Within harmonic transition-state theory on optB88-vdW//rev-vdW-DF2, the reaction Ru(cymene)(chd)* + O* → Ru(chd)* + cyclo[C(CH(CH3)2)CHCHC(CH3)(O)CHCH]* on Ru(10-15) (chd: 1,3-cyclohexadiene, cymene: p-cymene) (remark: the same calculation in rev-vdW-DF2 missed its lab check on barriers; the barrier may be far too high, as the path may not begin at the reactant's lowest pose) is found to have a log10 of the forward rate constant in s⁻¹ (200 °C, per site at unit coverages) of -17.3, a log10 of the forward rate constant in s⁻¹ (300 °C, per site at unit coverages) of -12.0, a log10 of the forward rate constant in s⁻¹ (400 °C, per site at unit coverages) of -8.3 and a log10 of the backward rate constant in s⁻¹ (300 °C, per site at unit coverages) of -4.4. Within harmonic transition-state theory on optB88-vdW//rev-vdW-DF2, MoH* → Mo* + H* on Mo(111) (remark: the same calculation in rev-vdW-DF2 missed its lab check on barriers) is found to have a log10 of the forward rate constant in s⁻¹ (200 °C) of 10.9, a log10 of the forward rate constant in s⁻¹ (300 °C) of 11.3, a log10 of the forward rate constant in s⁻¹ (400 °C) of 11.6 and a log10 of the backward rate constant in s⁻¹ (300 °C, per site at unit coverages) of 11.5. Within harmonic transition-state theory on rev-vdW-DF2, the reaction Ir(hfac)(CO)2* + O* → Ir(hfac)(CO)* + CO2* on Ir(111) (hfac: hexafluoroacetylacetonate) (remark: this method missed its lab check on barriers) is found to have a log10 of the forward rate constant in s⁻¹ (200 °C, per site at unit coverages) of -3.4, a log10 of the forward rate constant in s⁻¹ (300 °C, per site at unit coverages) of -0.6, a log10 of the forward rate constant in s⁻¹ (400 °C, per site at unit coverages) of 1.5 and a log10 of the backward rate constant in s⁻¹ (300 °C, per site at unit coverages) of 2.6. the formation of Mo(HF)(NH)* from Mo(NH2)F* on the Mo/N-terminated (001) surface of β-Mo2N was studied in harmonic transition-state theory on optB88-vdW//rev-vdW-DF2 (remark: the same calculation in rev-vdW-DF2 missed its lab check on barriers), where its log10 of the forward rate constant in s⁻¹ (200 °C) equals -11.2, its log10 of the forward rate constant in s⁻¹ (300 °C) equals -6.7, its log10 of the forward rate constant in s⁻¹ (400 °C) equals -3.4 and its log10 of the backward rate constant in s⁻¹ (300 °C) equals 10.1. the surface reaction O2(ad) → 2 O(ad) on Rh(111) with coadsorbed CH2CHCH2 (2.0 nm⁻²) (1.01 nm² cell) was studied in harmonic transition-state theory on RPBE//rev-vdW-DF2, where its log10 of the forward rate constant in s⁻¹ (200 °C) equals 12.1, its log10 of the forward rate constant in s⁻¹ (300 °C) equals 12.3, its log10 of the forward rate constant in s⁻¹ (400 °C) equals 12.4 and its log10 of the backward rate constant in s⁻¹ (300 °C, per site at unit coverages) equals -10.0.